{"compound": "Cu5BaSi3 (010) surface", "space_group": "Cmcm, orthorhombic", "method": "r2SCAN meta-GGA", "surface energy [J/m2]": 1.07}
{"compound": "Nb5Si3 (pentaniobium trisilicide)", "space_group": "I4/mcm, tetragonal", "system": "(213) face", "method": "r2SCAN meta-GGA", "surface energy [J/m2]": 2.37}
{"compound": "hexagonal lanthana (11-22) surface", "method": "r2SCAN meta-GGA", "surface energy [J/m2]": 1.00}
{"compound": "ZrCoBi", "space_group": "F-43m", "system": "(110) surface, no spin", "method": "r2SCAN meta-GGA", "surface energy [J/m2]": 1.58}
{"compound": "Ag2S (silver sulphide)", "space_group": "Cmcm, orthorhombic", "system": "(130) face", "method": "r2SCAN meta-GGA", "surface energy [J/m2]": 0.38}
{"compound": "Os2WNb5 (100) surface", "space_group": "P-4m2, tetragonal", "method": "r2SCAN meta-GGA", "surface energy [J/m2]": 2.91}
{"compound": "PdZn2O4 (001) surface", "space_group": "P4122, tetragonal", "method": "r2SCAN meta-GGA", "surface energy [J/m2]": 1.45}
{"compound": "OsGe (110) surface", "space_group": "P213, cubic", "method": "r2SCAN meta-GGA", "surface energy [J/m2]": 1.78}
{"compound": "TaScGe (30-31) surface", "space_group": "P-62m, hexagonal", "method": "r2SCAN meta-GGA", "surface energy [J/m2]": 1.91}
{"compound": "Ti10Ge3Si3", "space_group": "P-62m", "system": "(10-10) surface", "method": "r2SCAN meta-GGA", "surface energy [J/m2]": 2.14}
{"compound": "RuMn2V5 (112) surface", "space_group": "P4/mmm, tetragonal", "method": "r2SCAN meta-GGA", "surface energy [J/m2]": 2.69}
{"compound": "Nb3I7 (021) surface", "space_group": "Cmce, orthorhombic", "method": "r2SCAN+rVV10", "surface energy [J/m2]": 0.20}
{"compound": "Hf2CaSrO6 (100) surface", "space_group": "P21/m, monoclinic", "method": "r2SCAN+rVV10", "surface energy [J/m2]": 1.64}
{"compound": "PbAl3CdAs5 (101) surface", "space_group": "P1, triclinic", "method": "r2SCAN meta-GGA", "surface energy [J/m2]": 0.68}
{"compound": "YCaLi3SiN4 (221) surface", "space_group": "C2/m, monoclinic", "method": "r2SCAN meta-GGA", "surface energy [J/m2]": 0.85}
{"compound": "BaSrAs2", "space_group": "P-62m", "system": "(11-20) surface", "method": "r2SCAN meta-GGA", "remark": "may be polar", "surface energy [J/m2]": 0.73}
{"compound": "Hf3ScO6 (021) surface", "space_group": "Cmm2, orthorhombic", "method": "r2SCAN meta-GGA", "surface energy [J/m2]": 1.44}
{"compound": "Th4Ge3", "space_group": "I-43d", "system": "(332) surface", "method": "r2SCAN meta-GGA", "surface energy [J/m2]": 1.38}
{"compound": "Cu5InSi2Se8", "space_group": "P1", "system": "(001) surface", "method": "r2SCAN meta-GGA", "surface energy [J/m2]": 0.37}
{"compound": "TlSc2B3 (0001) surface", "space_group": "P-3m1, trigonal", "method": "r2SCAN meta-GGA", "surface energy [J/m2]": 0.32}
{"compound": "Al6Be2Ru3Sc (20-21) surface", "space_group": "P6/mmm, hexagonal", "method": "DFT (PBEsol)", "surface energy [J/m2]": 1.82}
{"compound": "V5S8 (pentavanadium octasulfide)", "space_group": "P3m1, trigonal", "system": "(10-11) face", "method": "r2SCAN meta-GGA", "surface energy [J/m2]": 0.52}
{"compound": "WAcN3 (11-23) surface", "space_group": "R3c, rhombohedral", "method": "r2SCAN+rVV10", "remark": "may be polar", "surface energy [J/m2]": 1.89}
{"compound": "NaBiS2 (sodium bismuth sulfide)", "space_group": "I41/amd, tetragonal", "system": "(105) face", "method": "r2SCAN meta-GGA", "surface energy [J/m2]": 0.33}
{"compound": "La2Pt2O7", "space_group": "Fd-3m", "system": "(211) surface", "method": "r2SCAN meta-GGA", "surface energy [J/m2]": 1.59}
{"compound": "LaB2C (001) surface", "space_group": "Pbam, orthorhombic", "method": "r2SCAN meta-GGA", "surface energy [J/m2]": 1.65}
{"compound": "V3Cr2Sc3Co4O16 (001) surface", "space_group": "P21, monoclinic", "method": "r2SCAN meta-GGA", "surface energy [J/m2]": 1.30}
{"compound": "ZnNa4TeO6 (021) surface", "space_group": "C2/m, monoclinic", "method": "r2SCAN meta-GGA", "remark": "perhaps lowered by a distortion", "surface energy [J/m2]": 0.87}
{"compound": "WO3", "space_group": "I-42d", "system": "(114) surface", "method": "r2SCAN meta-GGA", "surface energy [J/m2]": 0.70}
{"compound": "MnCrSi2 (101) surface", "space_group": "P21, monoclinic", "method": "r2SCAN+rVV10", "surface energy [J/m2]": 2.34}
{"compound": "LiAl2TaW2N6", "space_group": "Cmcm", "system": "(001) surface", "method": "r2SCAN meta-GGA", "remark": "may be polar", "surface energy [J/m2]": 3.74}
{"compound": "Pt2SiP6 (10-3) surface", "space_group": "P21/c, monoclinic", "method": "r2SCAN meta-GGA", "remark": "may be polar", "surface energy [J/m2]": 1.39}